Formula  Space group  System  Functional  Remark  Result  lab value
trihafnium tetranitride  C2/m  -  HSE  -  theoretical lowest direct bandgap 1.955 eV  Hf3N4 (cubic (c-Hf3N4), I-43d): band gap = 1.8 eV
Nb4N5  I4/m  sodium substituting for niobium, 1/16 substitution  r²SCAN  -  substitution energy E_sub 2.34 eV  -
Zn2Lu2AlGaSe2Te6  P1  -  HSE  -  mean bond length at the Ga site for 4-fold coordination 2.591 angstrom  -
Mg3RhCu2In3  P-62m  (10-10) surface plane, 13.1 Å thick  HISS  -  theoretical energy band gap 0.00 eV  -
Lu5Ir2  C2/c  -  r²SCAN  -  DOS near EF (about ±0.4 eV) 0.795 states/eV per atom  -
LiCdHgGaTe4  I-4  -  PBEsol+D3(BJ)  -  CBM effective mass 0.10 m_e  -
RbLaSiC4N8  I-4  neutral antisite silicon on the carbon sublattice, simulation box of 30 atoms  PBE0  -  theoretical largest energy gap near the Fermi level 5.140 eV; theoretical occupied-unoccupied gap 5.140 eV  -
InNH5OF4  P-1  neutral H vacancy (site 3 of 5), 24-atom cell  GW (G₀W₀@r2SCAN)  -  theoretical occupied-unoccupied gap 5.497 eV  -
Pt5Zn  P4/mmm  (101) surface, 10.7 Å film  vdW-DF-cx  doubtful: it includes the strain energy of another functional's geometry  γ_surf 2.19 J/m²  -
Ni2Ge3O8  C2/m  (110) surface plane, 9.8 Å thick  HSE  -  average nearest-neighbor distance 1.853 angstrom; separation of the film's two opposite outermost atomic planes 8.826 angstrom; shortest interatomic distance 1.710 angstrom  -
Hg13Bi2Se9Te6  Cm  mid pair  HSE  -  theoretical largest energy gap near the Fermi level 0.321 eV; theoretical occupied-unoccupied gap 0.000 eV  -
HgZnSeTe  P-4m2  indium substituting for zinc (next to 4 Te), 1/8 substitution  HSE  -  substitution energy E_sub 1.16 eV  -
MnCo5Zn2  I4/mmm  -  HSE  -  theoretical energy band gap 0.00 eV  -
Rb2Co2NiS4  Fmmm  (110) surface plane, 9.8 Å thick  r2SCAN+rVV10  -  magnetization M 0.33 μ_B/atom  -
Pb2HgS2I2  C2/m  -  r2SCAN+rVV10  -  lattice parameter a 13.93 angstrom; b-axis length 4.398 angstrom; lattice parameter c 9.108 angstrom  -
SrPdZnGa  R3m  barium substituting for strontium, 1/8 substitution  HSE  -  DOS near EF (about ±0.4 eV) 0.372 states/eV per atom  -
Ta4SnC2P  P-6m2  -  r²SCAN  -  DOS near EF (about ±0.2 eV) 0.375 states/eV per atom  -
MgLa2Cu2  P4/mbm  (101) surface, 3.5 Å film  r²SCAN  -  average nearest-neighbor distance 2.699 angstrom; separation of the film's two opposite outermost atomic planes 2.666 angstrom; shortest interatomic distance 2.499 angstrom  -
ordered Ta0.75Nb0.25S2  R3m  -  optPBE-vdW  doubtful: the cells may differ in a second way, such as a distortion that only some of them made, so their differences needn't come from the stated change  DOS near EF (about ±0.4 eV) 0.642 states/eV per atom; energy of mixing ΔE_mix (reference states: TaS2 and NbS2, both in space group R3m) -2.999 meV per atom  -
Ir8Pt  I4/mmm  (100) surface plane, 16.3 Å thick  GGA-PBEsol  -  theoretical energy band gap 0.00 eV  -
La3Ir2PtSn3  P-62m  (10-10) surface plane, 19.4 Å thick  r2SCAN+SOC  -  WF 2.77 eV  -
strontium tellurate  I41/a  neutral vacant strontium site, 24-atom cell, chemical potentials of the pure elements  r²SCAN  -  E_form 12.08 eV  -
BeZnGe2As4  I-42m  -  GGA-PBEsol  -  theoretical occupied-unoccupied gap 0.000 eV  -
SnSi2Ge3  Cc  bismuth substituting for tin, 1/6 substitution  SOGGA  -  theoretical occupied-unoccupied gap 0.000 eV  -
WVS3Te  P3m1  neutral antisite sulfur on the tellurium sublattice (next to 3 W), 36-atom cell, chemical potentials of the pure elements  r2SCAN+D3(BJ)  doubtful: it includes the strain energy of another functional's geometry  E_form -1.63 eV  -
Fr2KCdF6  I4/m  neutral vacant fluorine site (site 1 of 2), simulation box of 30 atoms  HSE  doubtful: a label or description may not fit the structure that was computed  DOS near EF (about ±0.4 eV) 0.461 states/eV per atom  -
Ca2CoNiN2  P42/mnm  P substituting for N, 1 in 8  HSE  doubtful  total spin moment per cell 4 μ_B; maximum site-projected spin moment 1.827 μ_B  -
LiVF4  Cmmm  (100) surface plane, 9.6 Å thick  GGA-PBEsol  -  γ_surf 1.71 J/m²  -
BeCuAgCl4  I-4  -  PET-OMAD-S (machine-learned potential)  -  B0 26 GPa  -
La3Co3Sb  P63/m  Bi substituting for Sb, 1 in 4  GGA-PBEsol  -  DOS near EF (about ±0.4 eV) 1.190 states/eV per atom; spin polarization ratio near the Fermi energy -40.44 %; total spin moment per cell 8.237 μ_B; maximum site-projected spin moment 1.002 μ_B  -
ZrTiNbSb  I4/mmm  -  PET-OMat-S (machine-learned potential)  -  Voigt–Reuss–Hill shear modulus 45.89 GPa; modulus of elasticity (Hill average) 121.9 GPa; highest phonon frequency at q = 0 for the cell used in the calculation 219.5 1/cm; energy of mixing ΔE_mix (reference states: Ti2NbSb and Zr2NbSb, both in space group P4/mmm) 30.26 meV per atom; Poisson's ratio from the Hill-averaged bulk and shear moduli 0.328; longitudinal wave speed cL in a polycrystal 4.926 km/s  -
BaIrSnGe  P4/nmm  (100) surface, 8.4 Å film  LDA  -  WF 2.66 eV  -